crystal; symmetry; theory; magnetization M [μB per atom]
Li₂PdF₅; C2/c; DFT-r2SCAN; 0.00